According to LAK with a full core hole on r²SCAN geometries, an O atom (of a hydroxyl; neighbours In at 2.19 Å (which has 6 O), In at 2.29 Å (6 O), In at 2.33 Å (6 O); H at 0.992 Å; 0.99 Å from the defect) at interstitial H (charge +1; as a hydroxyl; nearest metals In at 2.7 Å, In at 2.8 Å, In at 2.8 Å, In at 3.0 Å and In at 3.0 Å) in In-Ga-O in the amorphous phase (In:Ga at. ratio 3:1) (broadening width 1 eV, energies corrected to reproduce the experimental peak in ZnO) (remark: not checked against measurements; a learned potential made the glass; includes a lasting rearrangement of the glass) has a peak absorption cross section at the oxygen K edge (1st peak out of 2) of 0.63 Mb and an absolute height of the 2nd of 2 peaks in the oxygen K-edge absorption spectrum of 1.52 Mb. At the HSE06 on r²SCAN+rVV10 geometries level, Al-substituted polar orthorhombic ZrO2 with Al on 6.25% of cation sites and 1.56% of the O sites vacant to compensate it ((001) film, biaxial strain ε = +2%, one Zr30Al2O63 quasirandom cell, lowest-lying unconstrained +P to −P path found, 32 f.u.) (remark: the polar phase is strongly distorted) shows a computed energy gap (at the transition state) of 5.21 eV. According to r2SCAN meta-GGA, a Zn atom (neighbours O at 1.91, 1.92 and 1.96 Å; H at 1.78 Å; nearest metal In at 2.97 Å; 1.78 Å from the defect) at an O vacancy holding two H (charge 0; as two H on metals; the missing O was bonded to 2 In and 2 Zn; nearest metals Zn at 1.9 Å, In at 2.1 Å, In at 2.2 Å, Zn at 3.0 Å and Zn at 3.3 Å) in In-Zn-O in the amorphous phase (In:Zn at. ratio 1:2) (remark: such values missed their lab check; a learned potential made the glass) has a ⁶⁷Zn quadrupolar coupling constant C_Q of 22.6 MHz and a quadrupolar asymmetry parameter ηQ of 0.66. At the r²SCAN+rVV10//rev-vdW-DF2 level, BH3 adsorbed on the Mo(110) surface precovered with 1.7 × 10^14 (CH3)3CN/cm² (slab area 1.75 × 10⁻¹⁴ cm² per cell) (remark: the same calculation in rev-vdW-DF2 missed its lab check on clean surfaces; the clean surface's cell may differ in width) shows a weakening of adsorption relative to the clean surface (positive if weaker) of -0.06 eV. At the optB88-vdW//rev-vdW-DF2 level, CH2NH(ads) → CHNH(ads) + H(ads) on Si-terminated C54-phase TiSi2(111) (remark: the same calculation in rev-vdW-DF2 missed its lab check) shows an activation energy (Ea) relative to the adsorbed reactant state of 0.83 eV and an apparent activation barrier, referenced to the gas-phase reactant of -0.88 eV. At the r²SCAN-D4//ωB97X-D3(BJ) level, the gas-phase dissociation Zr(OiPr)2 → Zr(OiPr) + OiPr (remark: not checked against measurements; a ground state's spin is unsure) shows a bond dissociation energy (BDE) at 0 K of 4.95 eV. At the PBE0-D3(BJ) level, gaseous As(iPr)3 shows a molecular dipole of 1.17 D, an energy of the highest occupied molecular orbital of -6.17 eV, a computed HOMO-LUMO energy gap of 5.97 eV, a ZPE correction to the electronic energy of 740.6 kJ/mol, an absolute entropy at 298 K (standard state) of 497 J/(mol K) and a harmonic IR peak position of the most intense band of 3031 1/cm. At the PBEsol ΔSCF on r²SCAN+rVV10 geometries level, a C atom (bonded to 3 H and C) of intact adsorbed acetic acid on hydroxyl-covered monoclinic ZrO2(-111) with a bridging OH density of 4.5 × 10¹⁴ cm⁻² (at a coverage of 0.75/nm²) (remark: not checked against measurements; at best metastable, as a reacted form is lower; a bond of the surface opens) shows a C 1s binding energy minus that of C bonded to 3 H and C in gaseous AcOH of -1.34 eV. At the LAK with a full core hole on r²SCAN geometries level, an O atom (neighbours Ga at 1.81 Å (which has 4 O), In at 2.01 Å (4 O), Zn at 2.02 Å (4 O); 1.88 Å from the defect) at an O vacancy (charge +2; the missing O was bonded to 2 In, 1 Ga and 1 Zn; nearest metals Ga at 2.1 Å, Zn at 2.4 Å, In at 2.4 Å, In at 2.6 Å and Ga at 3.2 Å) in amorphous mixed oxide of indium, gallium and zinc in the atomic proportions 2:1:2 (remark: such values missed their lab check; a learned potential made the glass) shows a defect-induced shift of the same atom's O K-edge onset of 0.14 eV and an O K-edge XAS centroid shift vs. the same atom in the defect-free structure of -0.02 eV. At the rev-vdW-DF2//r²SCAN+rVV10 level, the reaction MoCl5 → MoCl4* + Cl* at a full inhibitor layer of aniline (bound by aniline → C6H6N* + ½ H2; 2.0 per nm²), less one molecule per cell, on clean (0001) surface of cobalt (1.47 nm² of surface per supercell) (remark: not checked against measurements; its electronic state is in doubt) shows an adsorbed-product state energy with respect to the isolated reactants of -4.49 eV. At the PBEsol ΔSCF on r²SCAN+rVV10 geometries level, a C atom (bonded to 3 H and C; one of 4 alike) of gaseous tetraethyltin (SnEt4) (isolated molecule) shows a C 1s XPS binding energy on the vacuum scale with single-line experimental calibration of 290.36 eV and a ΔBE(C 1s) vs. gas-phase CH4 (reference C bonded to 4 H) of -0.48 eV. According to PBEsol + harmonic transition-state theory on rescaled r²SCAN geometries and vibrations, H interstitial migration in V2N in P-31m (along [001], the slowest diffusion direction, tunneling neglected) (remark: not checked against measurements; reaching this path from the most stable site may cost more) has a common logarithm of the diffusion constant in m² s⁻¹ at 100 °C of -24.4, a common logarithm of the diffusion constant in m² s⁻¹ at 400 °C of -16.1, a common logarithm of the diffusion constant in m² s⁻¹ at 800 °C of -12.3, a diffusion activation energy Q (from the slope of the Arrhenius plot at 400 °C) of 1.36 eV and a log10 of the diffusion pre-exponential factor D0 (m²/s) at 400 °C of -5.9. According to r2SCAN meta-GGA, substitutional Ni on the Al sublattice at an anti-phase boundary on (112) in AlNi in Pm-3m (fault vector 1/2[11-1]) has a net atomic charge of Ni from Bader analysis, site nearest the fault plane of -0.86 e, a distance between nickel and its closest atom, for Ni on the site nearest the fault plane of 2.416 angstrom, a Q_Bader(Ni), far from the fault of -0.22 e, a shortest interatomic distance to Ni at a site far from the fault of 2.496 angstrom and a relaxation volume at a bulk-like site far from the fault plane of -3.0 Å³. According to scalar-relativistic r²SCAN, a pair of neutral S and Mo atoms in vacuum (different orbitals for different spins, lowest state found) (remark: spin-contaminated, so the true ground state's may differ) has a net number of unpaired electrons at 1.4 Å of 0.00, a net number of unpaired electrons at 1.5 Å of 0.00 and a net number of unpaired electrons at 1.6 Å of 0.00. According to scalar-relativistic CCSD(T), an isolated pair of neutral S and Sb atoms (lowest electronic state found, relative to the separate atoms) (remark: not checked against measurements) has an interaction energy at a separation of 1.5 Å of 15.41 eV, an interaction energy at a separation of 1.6 Å of 8.329 eV, an interaction energy at a separation of 1.8 Å of 0.511 eV, an interaction energy at a separation of 2 Å of -2.509 eV and an interaction energy at a separation of 2.2 Å of -3.268 eV. According to ωB97M-V//ωB97X-D3(BJ), gaseous SnHMe3 (name: hydridotrimethyltin) has a weight of C-centered 2p orbitals in the vertical-ionization hole orbital of 69 %, a weight of Sn-centered 5p orbitals in the vertical-ionization hole orbital of 19 %, a weight of H-centered 1s orbitals in the vertical-ionization hole orbital of 7 % and an rms radius of the hole orbital for vertical ionization of 2.0 angstrom.